Q: What does r2SCAN give for AgRh3Zn4 (space group Im-3m, cubic)?
A: The magnetic moment is 0.00 μB per atom.

Task: estimate the r2SCANh result for cesium nitrite (space group Amm2, orthorhombic).
Answer: magnetic moment 0.00 μB per atom

Task: estimate the PBE result for RuRh (space group P-6m2).
Answer: magnetic moment 0.00 μB per atom

Task: estimate the BEEF-vdW result for NaSbSr (space group P-62m, hexagonal).
Answer: magnetic moment 0.00 μB per atom

Task: estimate the r2SCAN result for Au4N4Ti5 (space group P-3m1, trigonal) (remark: the magnetic order is undecided).
Answer: magnetic moment 0.05 μB per atom

Task: estimate the r2SCAN+rVV10 result for YV6Sn6 (space group P6/mmm).
Answer: magnetic moment 0.00 μB per atom

Task: estimate the r2SCAN result for ScTc (space group Pm-3m, cubic) (remark: the magnetic order is undecided).
Answer: magnetic moment 0.50 μB per atom

Q: What does r2SCAN give for B2TaYb (space group Amm2, orthorhombic)?
A: The magnetic moment is 0.00 μB per atom.

Task: estimate the PBE result for Al2AsIrLa (space group I4mm, tetragonal).
Answer: magnetic moment 0.00 μB per atom

Task: estimate the r2SCAN+U result for NiCO3 (space group P6322).
Answer: magnetic moment 0.40 μB per atom

Task: estimate the r2SCAN result for OS2SiSr (space group P21, monoclinic).
Answer: magnetic moment 0.00 μB per atom

Q: What does r2SCAN give for Be4Se5Zn (space group I-4, tetragonal)?
A: The magnetic moment is 0.00 μB per atom.

Task: estimate the PBE result for CaH3Ti (space group Pm-3m, cubic).
Answer: magnetic moment 0.00 μB per atom

Q: What does r2SCAN give for Pr2Ni17 (space group P63/mmc) (remark: 4f moments left out)?
A: The magnetic moment is 0.47 μB per atom.

Q: What does r2SCAN give for AsKMn2S (space group Cmcm, orthorhombic)?
A: The magnetic moment is 0.00 μB per atom.

Task: estimate the r2SCAN+rVV10 result for CsO6OsW (space group Imma, orthorhombic).
Answer: magnetic moment 0.00 μB per atom